Simulation summary

1. adsorbate-free Cu (100) facet, surface Cu atom (bonded to 8 Cu, and to 2 C of the adsorbate; 0.2 Å above the adsorbate-free surface's top heavy atom) beside intact adsorbed C2H4, adsorbed at an areal density of 0.99/nm²: r2SCAN+rVV10 shortest Cu-Cu bond distance 2.56 angstrom, max. Cu-Cu bond distance 2.59 angstrom, Cu–C(ads) bond length 2.18 angstrom